[r2SCAN] Ca2PdAuAs2 in P-6m2, no. 187: N(E_F) including spin-orbit coupling = 0.22 per eV per atom
[r2SCAN] TaRh4Pt2 in P1, no. 1: ΔH_f = -0.4 eV atom⁻¹
[r2SCAN] CaRu4Si2 in Cmmm, no. 65: CIELAB lightness L* = 83, CIELAB a* (+ red, − green) = -1, b* value = -3, chroma in the CIE L*a*b* colour space = 3
[r²SCAN+rVV10] Sr2PaP3 in C2/m, no. 12: electron effective mass along a direction 2° from [101] = 0.48 m0, electron effective mass along the b axis = 0.67 m0, electron effective mass along a direction 2° from [10−1] = 1.6 m0
[r2SCAN] GaTi4S8 in F-43m, no. 216: bulk-to-shear modulus ratio = 1.81, longitudinal sound velocity = 5.94 km s⁻¹, shear-wave speed c_s = 3.35 km s⁻¹, Debye velocity = 3.72 km s⁻¹, Debye temperature θ_D = 414 K, minimum lattice thermal conductivity = 0.98 W/m·K
[r2SCAN] manganese in I-43m, no. 217: Re(ε) at 633 nm = -0.02, imaginary part of the dielectric constant at a wavelength of 633 nm = 19
[r²SCAN+rVV10] C20H24As2Cl2O4S4 in P-1: a-axis hole effective mass = 6.9 m0, m_h* (11° from c) = 8.3 m0, hole effective mass at 2° from the normal to the ac plane = 40 m0
[r²SCAN+U+rVV10] Na3Tl3VI8 in R-3m: largest sphere-integrated spin magnetic moment = 2.73 Bohr magnetons
[r2SCAN] YPd4Al in Cmmm, no. 65: shear modulus G = 48.3 GPa, elastic modulus = 130 GPa, transverse contraction ratio = 0.35, crystal density = 8.64 g cm⁻³, modulus of hydrostatic compression = 143 GPa, universal anisotropy index A^U = 0.92
[r2SCAN] Sr2Ru7B8 in P42/m, no. 84: Drude plasma energy ħΩ_p = 2.01 eV, root-mean-square Fermi velocity = 2.60 ×10⁵ m/s, ρλ = 34.6 ×10⁻¹⁶ Ω m², minimum plasma frequency = 1.80 eV, largest principal plasma frequency = 2.39 eV, ρλ along the most favorable axis = 26.1 ×10⁻¹⁶ Ω m²
[r2SCAN] MgTaCo4 in F-43m, no. 216: V_zz at the Mg nucleus = 0.00 ×10²¹ V/m², V_zz at the Ta nucleus = 0.00 ×10²¹ V/m², V_zz at the Co nucleus = -4.51 ×10²¹ V/m², asymmetry parameter of the electric field gradient at Co = 0.00, magnitude of the Co quadrupole coupling constant = 45.8 MHz, frequency of the uppermost Co NQR line = 9.82 MHz
[r2SCAN] Sc4In3Sn in Pmm2, no. 25: Re(ε) at 633 nm = 2.4, imaginary part of the dielectric constant at a wavelength of 633 nm = 15
[r2SCAN] MoNi4Cu2 in Cmmm, no. 65: worst-axis resistivity scaling figure of merit ρ_0 × λ = 17.0 ×10⁻¹⁶ Ω m², spin polarisation of the current = -2 %
[r2SCAN] Sr2Zn4SnSi3 in P-4m2, no. 115: CIELAB lightness L* = 76, CIELAB a* (+ red, − green) = 0.00, b* value = -5, chroma in the CIE L*a*b* colour space = 5
[r²SCAN+rVV10 shifted to the HSE06 gap] Tl2(C2H2O4)(C2O4) in P21/c, no. 14: refractive index in the long-wavelength limit = 1.83, ion-clamped dielectric constant = 3.37, RI at 589 nm = 1.87, birefringence in the long-wavelength limit = 0.139, birefringence at a wavelength of 589 nm = 0.151, V-number = 29
[r²SCAN+U] CoSeO3·2H2O in P21/c: effective mass of holes in the b direction = 13 m0, effective hole mass along a direction 17° from the a axis = 15 m0, hole effective mass at 17° from the c* axis = 42 m0
[r²SCAN+rVV10] Cs2LiGeCl5 in Cmc21, no. 36: ΔH_f = -1.8 eV atom⁻¹
[r²SCAN+rVV10] Cs4SrSn3Se9 in R3, no. 146: compression modulus = 20 GPa
[r2SCAN] AuGe in P63/mmc, no. 194: N_5d(E_F) of Au in states/(eV·Au atom) = 0.099, N_4s(E_F) of Ge in states/(eV·Ge atom) = 0.070, N_4p(E_F) of Ge in states/(eV·Ge atom) = 0.42
[r²SCAN+rVV10] Gd2SiBr2 in P-3m1, no. 164: average Gd Bader charge = 1.69 e, average Si Bader charge = -1.92 e, average Br Bader charge = -0.73 e
[r²SCAN+rVV10] BaCuSb in P63/mmc: Ba 5p orbital occupancy per atom = 6.0, Ba 5p-band center vs. E_F (occupied states) = -14.00 eV, Cu 3d orbital occupancy per atom = 9.8, Cu 3d-band center vs. E_F (occupied states) = -3.03 eV, Sb 5s orbital occupancy per atom = 1.7, Sb 5s-band center vs. E_F (occupied states) = -9.47 eV
[r2SCAN] Mo2Ni3Pt4 in C2/m, no. 12 (remark: metallic, and in good metals electrons carry most of the heat): bulk-to-shear modulus ratio = 2.43, longitudinal sound velocity = 5.21 km s⁻¹, shear-wave speed c_s = 2.69 km s⁻¹, Debye velocity = 3.01 km s⁻¹, Debye temperature θ_D = 375 K, minimum lattice thermal conductivity = 1.0 W/m·K
[r²SCAN+U] Rb3Ca2UO6 in C2/m, no. 12: saturation magnetization = 0.056 T
[r2SCAN] BaPtZn in P63/mmc, no. 194: V_zz at the Ba nucleus = -9.32 ×10²¹ V/m², asymmetry parameter of the electric field gradient at Ba = 0.00, magnitude of the Ba quadrupole coupling constant = 53.2 MHz, frequency of the uppermost Ba NQR line = 26.6 MHz, V_zz at the Zn nucleus = 9.42 ×10²¹ V/m², asymmetry parameter of the electric field gradient at Zn = 0.00